{"formula": "monoclinic ZnGa2O2", "sg": "P21/c", "xc": "r2SCAN", "ΔH_f [eV per atom]": -1.38}
{"formula": "monoclinic Nb3In", "sg": "P2/m", "xc": "r2SCAN", "mass density [g/cc]": 8.67, "atomization energy per atom [eV per atom]": 5.44, "Fermi-level density of states [per eV per atom]": 0.857}
{"formula": "orthorhombic ZnMo2O5", "sg": "Immm", "xc": "r2SCAN", "mass density [g/cc]": 7.20, "decomposition energy (negative if stable) [meV atom⁻¹]": 339, "atomization energy per atom [eV per atom]": 5.05, "Fermi-level density of states [per eV per atom]": 0.04}
{"formula": "orthorhombic FeMoF6", "sg": "Pmn21", "xc": "r²SCAN+U", "max. atomic moment [μB]": 4.09, "magnetisation μ_0M [T]": 0.00, "E(lowest non-FM order) − E(FM) [meV per magnetic atom]": -66}